Calculations on a freestanding (001)-oriented monoclinic HfO2 (P21/c) thin film with a thickness of 6 cation layers (2×1 cell, bare, doped with 2 Al for Hf and 1 O vacancy per 53 Å² cell, dopants in the second cation layer) with one-shot HSE06 on r²SCAN+rVV10 orbitals and geometries (remark: not checked against measurements) yield a solution energy (taking up corundum and giving off monoclinic HfO2) of 0.807 eV per Al.